DFT results

[PBE+U] scheelite-type CaMoO4 (remark: of the electrons alone, at long wavelengths): n = 1.97, birefringence Δn = 0.00401 [experimental value: refractive index = 1.974 (powellite, tetragonal, at 589 nm), size of the birefringence = 0.011 (powellite, at 589 nm)]